Computed values

compound & space group & system & functional & avg. 1NN radial relaxation around the defect (+ outward, − inward) [angstrom] & maximum host-atom displacement [angstrom] \\
\hline
tetragonal In2Al2PSb3 & P-4m2 & neutral Al on the P site, 32-atom supercell & r2SCAN & 0.065 & 0.085 \\